Computed values

PBEsol predicts that In-doped polar orthorhombic ZrO2 (Pca2₁) with In on 6.25% of cation sites and charge-compensating vacancies on 1.56% of O sites ((001) film, -2% biaxial strain, one Zr30In2O63 SQS) (remark: not checked against measurements) has an a-axis lattice constant of 5.152 Å, a unit-cell edge b of 4.959 Å and a c-axis length of 5.160 Å.
ωB97M-V//ωB97X-D3(BJ) gives gaseous CuCl(PMe3) (name: chloro(trimethylphosphine)copper) (remark: not checked against measurements; the ion is at best metastable; a dipole-bound anion wouldn't show in this basis) an EA_ad of -0.58 eV.
LAK on r2SCAN geometries gives a Zn atom (neighbours O at 1.88, 1.92 and 2.00 Å; nearest metal Ga at 3.10 Å; 2.35 Å from the defect) at an O vacancy (charge +1; the missing O was bonded to 1 In, 1 Ga and 1 Zn; nearest metals Ga at 1.9 Å, Zn at 2.3 Å, In at 2.5 Å, Ga at 3.2 Å and Zn at 3.2 Å) in In-Ga-Zn oxide (amorphous, 1:2:1 metal atomic ratio) (remark: not checked against measurements; a learned potential made the glass; the isotropic part lacks core polarization; this form is never the stable one in HSE06) an isotropic ⁶⁷Zn hyperfine coupling constant of 6.6 MHz, a smallest-magnitude principal component of the zinc-67 hyperfine interaction of 4.5 MHz, an intermediate-magnitude ⁶⁷Zn A-tensor principal component of 6.1 MHz and a ⁶⁷Zn hyperfine principal value (largest in magnitude) of 9.1 MHz.
RPBE predicts that a regular Zn-O bond near the interface of amorphous Al2O3 on amorphous InGaZn4O7 (0.1 Å into the amorphous InGaZn4O7 from interface 2, total charge 0, reaction: Zn-O + H2O → Zn-OH + H-O) (remark: one path at one site in one model; the bonds that change differ from those named; an end point may not be fully relaxed; more than one step, with one saddle converged; the path dips below its end; not checked against measurements) has a reverse reaction barrier of 0.97 eV.
CCSD(T)//PBE0-D3(BJ) gives the gas-phase reaction In(NMe2)3 + NH3 → In(NH2)(NMe2)2 + HNMe2 (remark: not checked against measurements) a reaction enthalpy at 298 K of -3.6 kJ mol⁻¹.
DD-PBE0 predicts that self-trapped holes (a peroxide at charge +2) in amorphous In-Ga oxide (In:Ga = 3:1) (on atoms within a few Å of an O site at the top of the valence band, originally bonded to Ga at 1.81 Å, In at 2.08 Å, In at 2.09 Å) (remark: a learned potential made the glass; not checked against measurements, and a related check on crystals missed; a single hole may be bound too weakly; one site in one model) has an effective U of the defect of -0.72 eV.
PBE0-D3(BJ) predicts that gaseous NiCl2(NH3) has a permanent dipole moment of 5.32 D, a HOMO energy level of -7.82 eV, a calculated ε_LUMO − ε_HOMO of 4.50 eV, a vibrational zero-point energy of 107.6 kJ mol⁻¹, an entropy at 298 K and standard pressure of 357 J/(mol K) and a harmonic wavenumber of the strongest infrared band of 1218 cm-1.
rev-vdW-DF2//r2SCAN+rVV10 gives a neutral Ge atom on Si's site in Si(001)-(2×1)-H surface with the in-plane lattice strained +1.5% from its unstrained value (2.44 nm² slab cell) (remark: r2SCAN+rVV10 missed its lab check) a segregation energy from layer 9 to the surface layer, negative if favorable of 0.09 eV, a ΔE(9→2), negative when favorable of -0.03 eV, a segregation energy from the ninth to the third atomic layer (between the dimer rows), negative if favourable of -0.05 eV, an energy of the atom in the third layer under a dimer row relative to the ninth layer of 0.03 eV, a segregation energy from layer 9 to layer 4 (between dimer rows), negative if favorable of -0.04 eV and a layer-9-to-layer-4 segregation energy, beneath-dimer-row position, negative values favour segregation of 0.04 eV.
r2SCAN predicts that 4H-SiC (P63mc) with Sn on 6.25% of the C sites (3.0×10²¹ cm⁻³) (periodic array of neutral dopants, site beside 4 Si (hexagonal), at the undoped r2SCAN lattice, site symmetry 3m) (remark: not checked against measurements; another form is close in energy, and other methods may prefer it) has a relative change in lattice parameter c on relaxing the cell of 3.357 %, an in-plane lattice strain (⊥ c) on relaxing the cell of 1.731 %, a doping-induced linear strain coefficient β (ε = βN) of 7.52 Å^3 and a calculated strain-induced band-gap shift (dopant lattice strain only) of -0.079 eV.
PBEsol ΔSCF on r2SCAN+rVV10 geometries predicts that a C atom (bonded to H, 2 C and Hf; one of 5 alike) of intact adsorbed HfCp(NMe2)3 on bare monoclinic-phase HfO2 (-111) substrate (coverage 0.76 × 10¹⁴ cm⁻²) (remark: not checked against measurements) has a C 1s core-level shift with respect to C bound to H, 2 C and Hf in gas-phase CpHf(NMe2)3 of -0.18 eV.
RPBE//rev-vdW-DF2 gives adsorbed OH on N/Ti-terminated TiN(100) (remark: the same calculation in rev-vdW-DF2 missed its lab check) a formation energy ΔE_f with respect to gaseous H2O and H2 of -0.67 eV.
r2SCAN+rVV10 predicts that a single Ir adatom on clean ZrN(100) (unreacted with the surface) (remark: this method missed its lab check) has a binding energy relative to the free atom (positive = bound) of 5.75 eV.